Calculated properties

r2SCAN on r2SCAN+rVV10 geometries gives a C atom (in C3H6O; bonded to O and 2 C, and to C of the surface) of reacted acetone (turned into C4H9O (with CH3 from the slab, on Si)) on a-SiO₂ carrying 2.1 trimethylsilyloxy groups and 2.1 OH per square nanometre (θ = 0.69 nm⁻²) (remark: one small patch, and a learned potential made the glass; the surface is metastable, as it has a lower form; other products may be lower) a Bader charge of C (ground state) of 0.57 e, a Bader charge of C (with the core hole, counting its charge) of -0.54 e and an adsorbate's gain of Bader electrons with the core hole (which overstates the charge transfer) of 0.64. r2SCAN+rVV10 predicts that the band of the twist of CH2 bonded to two Mo and O (one mode per cell) at the reacting site after the step OMe* → H2C=O* + H* (earlier: OMe is adsorbed alone) on clean Mo(110) surface (supercell cross-section 1.1 nm²) (remark: not checked against measurements; the product may have lower forms) has an infrared intensity (per cell, field normal to the surface) of 0.1 km/mol. r2SCAN ΔSCF on HSE06 geometries gives an O atom (bonded to 1 H at 0.97 Å, 1 Si at 1.70 Å and 1 In at 2.23 Å; bonded to the added H; 0.6 Å into the amorphous SiO2 from the interface) at N on O's site with added H (charge +6; 0.2 Å into the amorphous InGaZnO4 from the interface) in a stack of model 2 of an amorphous SiO₂ film on amorphous InGaZnO₄ (remark: atoms' shifts narrowly missed their lab check; one small model of the interface; includes a wider rearrangement of the stack; an unsure alignment) a core-level O 1s binding-energy shift (relative to the same atom without the defect) of 3.41 eV. r2SCAN on HSE06 geometries gives the Mn–Al complex (Mn_Ga–Al_Ga) in hexagonal GaN (charge 0, spin 2, about Cs symmetry, nucleus: Ga with 4 N at 1.94 to 1.98 Å, 3.16 Å from the atom with the most spin) (remark: the isotropic part lacks core polarization; in a test radical the isotropic part was over 25% off the all-electron value) an isotropic ⁶⁹Ga hyperfine coupling a of 13.4 MHz and an axial ⁶⁹Ga hyperfine coupling b (A∥ = a + 2b) of 0.60 MHz. r2SCAN meta-GGA gives an In atom (bonded to 5 O; to 6 O without the defect; 3.34 Å from the defect) at interstitial H (charge -1; as a hydroxyl; nearest metals In at 2.7 Å, In at 2.7 Å, In at 2.9 Å, In at 3.3 Å and In at 3.3 Å) in amorphous In-Zn oxide (In:Zn = 5:1) (remark: not checked against measurements; a learned potential made the glass; metals trap two of the electrons, and in HSE06 such forms are almost never as stable as charge +1; includes a lasting rearrangement of the glass; without the cell's charged background, about 0.2 eV higher per unit of positive charge; with the core hole its sign may differ) an initial-state In 1s binding-energy shift (relative to its element's mean in the defect-free film) of -0.51 eV and an initial-state In 1s binding-energy shift (relative to the same atom without the defect) of -0.11 eV. HSE06-D3(BJ) on r2SCAN+rVV10 geometries predicts that a PtSe₂-supported ZrSSe layer (Se-Zr-S bottom to top) in AbC BcA registry (stacking written from the bottom layer up, anion sites capitalized, lattice mismatch fully accommodated by strain) (remark: not checked against measurements; sensitive to the layer spacing, which this method didn't relax) has an energy relative to AbC AbC stacking of 48.59 meV per unit cell. PBEsol ΔSCF on r2SCAN+rVV10 geometries gives a C atom (bonded to H and 2 C, and to Si of the surface; one of 2 alike) of intact adsorbed phenol on bare Si(100), with buckled dimers (p(2×2)) (coverage 0.85 per nm²) a core-level C 1s binding energy (from the vacuum level of the adsorbate-free surface, calibrated to one measured line) of 289.44 eV. RPBE//rev-vdW-DF2 predicts that the reaction Ir(hfac)(CO)2* → Ir(CO)2* + hfac* on Ir(111) precovered with 1.2 hfac per nm² (1.61 nm² cell, hfac: hexafluoroacetylacetonate) (remark: the barrier may be too high, as the path starts above the reactants' lowest state; DFT didn't follow the whole path; the clean surface's value is doubtful; it binds differently on the clean surface) has an energy of the transition state less that on the clean surface, both relative to the gas of 1.55 eV. B2GP-PLYP-D3(BJ)//ωB97X-D3(BJ) gives the gas-phase dissociative electron attachment e⁻ + MgCl(NEtMe) → MgCl⁻ + NEtMe (remark: not checked against measurements) a thermochemical threshold energy at 0 K of 1.43 eV. r2SCAN+rVV10 gives a wurtzite-type Ga₀.₆₇Sc₀.₃₃N(0001) capacitor with Ti-terminated TiC(111) electrodes at zero bias (thickness: 8 cation planes, alloy ordering: zigzag chains of the minority cation, electrodes: B1 TiC strained to the film, domain state: single) (remark: not checked against measurements; the electrode is strained by up to 6.3%; an interface reacted) an out-of-plane zero-field polarization of the structure in the film's middle (counted from the layered hexagonal structure) of 114.3 μC/cm² and an out-of-plane strain in the film's middle (relative to the bulk at the same in-plane lattice) of 0.4 %. transition-state theory with Eckart tunneling on r2SCAN-D4//ωB97X-D3(BJ) gives the protolytic elimination of HCl from MoCl₅ + PH₃ to form Mo(PH₂)Cl₄ in the gas phase (remark: the same calculation in ωB97M-V missed its lab check on rates) a log10 of the rate constant in cm³ molecule⁻¹ s⁻¹ (100 °C, high-pressure limit) of -21.3, a log10 of the rate constant in cm³ molecule⁻¹ s⁻¹ (200 °C, high-pressure limit) of -19.8, a log10 of the rate constant in cm³ molecule⁻¹ s⁻¹ (300 °C, high-pressure limit) of -18.7 and a log10 of the rate constant in cm³ molecule⁻¹ s⁻¹ (400 °C, high-pressure limit) of -17.9. RPBE predicts that grain-boundary diffusion of Sb along the Σ11 (113)[11̄0] symmetric tilt boundary of fcc Rh (remark: the same calculation in r2SCAN missed its lab check) has a migration barrier of the pair of substitutional Sb and a vacancy on Rh sites (along [1-10]) of 1.12 eV and a migration barrier of the pair of substitutional Sb and a vacancy on Rh sites (along [33-2]) of 1.90 eV. HSE06 hybrid DFT gives a missing Sb atom in zinc-blende GaSb (most stable configuration of each charge state) (remark: not checked against measurements) a change in formation energy at a hydrostatic volume change of -1.5% (charge +1, Fermi level at the valence band top) of -61 meV, a change in formation energy at a hydrostatic volume change of +1.5% (charge +1, Fermi level at the valence band top) of 44 meV, a change in formation energy at -2% biaxial strain in the (001) plane in the most favourable orientation (charge +1, Fermi level at the valence band top) of -180 meV, a change in formation energy at +2% biaxial strain in the (001) plane in the most favourable orientation (charge +1, Fermi level at the valence band top) of 118 meV, a change in formation energy at -1% strain under uniaxial stress along [110] in the most favourable orientation (charge +1, Fermi level at the valence band top) of -56 meV and a change in formation energy at +1% strain under uniaxial stress along [110] in the most favourable orientation (charge +1, Fermi level at the valence band top) of 14 meV. r2SCAN meta-GGA predicts that the Si–C complex (Si_C–C_Si) in 4H-SiC (P6₃mc, no. 186) (4H polytype, charge +1, Cs symmetry, atom: the defect's C, with 3 C and 1 Si as neighbours) has an on-site force constant (stiffest axis, with all other atoms held) of 33.9 eV/Å², an on-site force constant (middle axis, with all other atoms held) of 18.3 eV/Å² and an on-site force constant (softest axis, with all other atoms held) of 15.1 eV/Å². PBEsol on rescaled r2SCAN geometries predicts that a freestanding 0.66 nm (110) film of Os₂Al₃ (I4/mmm, no. 139) (3-atomic-layer-thick film) has a density of states at the Fermi level of 0.885 states/(eV atom). HISS gives interstitial N₂ in an amorphous In–Ga–Zn oxide with atomic ratio In:Ga:Zn = 2:1:3 (remark: a learned potential made the glass; not checked against measurements; a lower hop is often missed; one hop doesn't show how mobile it is) a standard deviation over sites beside voids of the lowest single-hop barrier (charge 0, N2 moves to another place) of 0.59 eV. r2SCAN + T-matrix and Boltzmann transport gives B at the O position in zincite (ZnO) (1E20 defects/cm3 of charge +3, B shifted off its lattice site (interstitial-like, adjacent vacancy), phonon scattering by carriers not included) (remark: this method missed its lab check on dopants that give free carriers) a mean phonon-defect scattering rate from the mass change alone (1.5 THz) of 0.0049 ns⁻¹, a mean phonon-defect scattering rate from the mass change alone (2 THz) of 0.015 ns⁻¹, a mean phonon-defect scattering rate from the mass change alone (3 THz) of 0.12 ns⁻¹ and a mean phonon-defect scattering rate from the mass change alone (4 THz) of 0.11 ns⁻¹. HSE06 + transition-state theory with a kT/h prefactor predicts that a Si3≡Si• dangling bond near the Al₂O₃/Si(001) interface (0.5 Å into the Si from interface 2, the lower (001) face of Si against Al2O3, total charge 0, reaction: among the atoms of Si-Cl + H2O, a step that breaks Si-Cl, Al-O and O-H and forms Si-O, Al-Cl and O-H) (remark: one path at one site in one model; a more direct path may be much lower; more than one step, with one saddle converged; not checked against measurements) has a log10 of the zero-point-corrected forward rate per second (at 125 °C) of 6.0 and a log10 of the zero-point-corrected forward rate per second (at 400 °C) of 9.1. r2SCAN+rVV10 with HSE06 band edges predicts that Sr on Mo's site in 2H-MoTe2 (P63/mmc) (remark: not converged with the cell's size) has a transition level above valence band (0/-1) of 0.40 eV and a transition level below conduction band (0/-1) of 0.79 eV. transition-state theory on rev-vdW-DF2//r2SCAN+rVV10 predicts that the reaction N-H* + BEt3 → N-BEt2* + C2H6 (first ligand exchange) on β-Si3N4(0001) with 6.0 NH2 and 6.0 NH per nm² (1.50 nm² cell) (remark: r2SCAN+rVV10 missed its lab check on barriers) has a log10 of the rate constant of crossing the barrier in s⁻¹ (from the adsorbed state, 100 °C) of -5.3, a log10 of the rate constant of crossing the barrier in s⁻¹ (from the adsorbed state, 200 °C) of -1.4, a log10 of the rate constant of crossing the barrier in s⁻¹ (from the adsorbed state, 300 °C) of 1.2 and a log10 of the rate constant of crossing the barrier in s⁻¹ (from the adsorbed state, 400 °C) of 3.0. CCSD(T)//ωB97X-D3(BJ) predicts that the protolytic elimination of HCl from WOCl₃I + HI to form WOCl₂I₂ in the gas phase (remark: the same calculation in ωB97M-V missed its lab check on transition metals' reaction enthalpies) has a reaction enthalpy at 298 K of 1.2 kJ/mol. DD-PBE0 on HSE06 geometries predicts that the vacancy–La complex (v_O–La_Hf) in ordered Hf₀.₅Zr₀.₅O₂ (Pc, no. 7) (polar orthorhombic phase, Hf and Zr in alternate (001) planes, charge 0, spin 1/2, on the O site with 2 Hf and 1 Zr at a mean 2.11 Å, about C1 symmetry, nucleus: La with 7 O at 2.30 to 2.82 Å, part of the defect, 3.7 Å from the atom with the most spin) has a net spin on the atom (in its Voronoi cell) of 0.193 electrons. r2SCAN+rVV10 on rescaled r2SCAN geometries predicts that the V_Ru–C complex in RuTi (Pm3̄m, no. 221) (C coordinated by 1 Ru and 4 Ti) (remark: not checked against measurements) has a binding energy of interstitial C to the vacancy (positive if they attract, without zero-point energy) of 1.06 eV and a binding energy of interstitial C to the vacancy (positive if they attract, with zero-point energy from r2SCAN) of 1.06 eV. LAK on r2SCAN geometries gives S-doped GaAlAs₂ (P-4m2, 1.56% of As sites substituted, 3.4×10²⁰ cm⁻³) (ordered alloy, periodically repeated neutral dopants, lattice constants fixed at the undoped r2SCAN values, no SOC) (remark: not checked against measurements) a shift of the valence band edge on doping (aligned at the host's cores) of -0.030 eV, a spectral weight kept by the valence band edge of 98 %, a share of the valence band edge on S of 0.4 %, a shift of the conduction band edge on doping (aligned at the host's cores) of -0.054 eV, a spectral weight kept by the conduction band edge of 95 % and a share of the conduction band edge on S of 2.1 %. PBEsol on r2SCAN geometries predicts that Y diffusing by the vacancy mechanism in RuAl (Pm3̄m, no. 221) (on the Ru sublattice, in a pair with one Ru vacancy) (remark: the same calculation in r2SCAN missed its lab check; an upper bound) has an activation energy of diffusion at a fixed vacancy concentration of 2.02 eV. PBE0-D3(BJ) on r2SCAN+rVV10 geometries gives the reaction Si-N + HCl → Si-Cl + H-N of one molecule with one Si-N bond in Si-rich hydrogenated amorphous silicon nitride (a-SiN:H, 13 at.% H, Si₅₂N₅₆H₁₆ supercell) (lowest-lying among such bonds considered) (remark: the same calculation in r2SCAN+rVV10 missed its lab check on reaction energies; the glass is a bond-switching model) a reaction energy (from the free gas and the empty glass, negative if favourable) of -1.14 eV. rev-vdW-DF2 gives the Cl adatom on the Si-terminated PtSi(011) surface (lattice setting b < a < c, 1.3 × 10¹⁴ Cl atoms/cm², preferred site) a height of Cl above the clean surface's top atoms of 1.93 Å, a distance from Cl to the nearest Si of 2.07 Å and a Bader charge of Cl of -0.70 e. DLPNO-CCSD(T)/CBS//B3LYP-D4 plus ωB97M-V/SMD solvation gives HF-mediated W–O bond scission in the WO₃ model cluster WO₂(OH)-OWO₂OH in water (extra explicit waters: 3, etchant: 1 M, path: new group binds to the metal first) (remark: this method missed its lab check; the change with temperature is unreliable; the metal has fewer neighbors than in many solids, so may react far more easily than its film; the metal may hold too few waters; ωB97M-V's barriers on metals are below measured ones; forms with a further bridge, which can be much lower, were left out) a log10 of the Eyring rate per bond in s⁻¹ (80 °C, 1 mol/L of etchant) of 3.3. r2SCAN meta-GGA gives the (111) surface of AlN (F-43m) (20.2 Å slab, with a stepped cut in a cell of 6.18 × 6.18 Å at 60°, on one of the slab's two faces, for the N atom 0.48 Å below the outermost atom) (remark: may depend on the slab's thickness) a Bader charge of -2.41 e and a shortest N-Al distance of 1.794 Å. r2SCAN on r2SCAN+rVV10 geometries predicts that a Ta atom (bonded to 5 N, and to As of the surface) of intact adsorbed Ta(NMe2)5 on GaAs(110) (clean surface) (θ = 0.74 nm⁻²) has a Bader charge of Ta (ground state) of 2.51 e, a Bader charge of Ta (with the core hole, counting its charge) of 2.18 e and an adsorbate's gain of Bader electrons with the core hole (which overstates the charge transfer) of 0.28. HSE06 hybrid DFT predicts that the Si–Al complex (Si_Y–Al_Y) in bixbyite Y₂O₃ (charge state 0, total spin 1/2, Y sites with CN = 6 (avg. Y–O 2.28 Å) and CN = 6 (avg. 2.28 Å), point group ≈ C1) (remark: this charge is never the stable one) has a net spin on all the Al atoms of 0.00 electrons, a net spin on all the O atoms of 0.38 electrons, a net spin on all the Si atoms of 0.01 electrons and a net spin on all the Y atoms of 0.62 electrons. RPBE predicts that Ru-for-Si substitution at the (211) twin boundary in C11b MoSi₂ (0.85 nm² per solute atom) (remark: not checked against measurements) has a Rice-Wang change in the work of separation per solute atom (negative if embrittling) (solute left where the cleavage finds it) of 1.03 eV.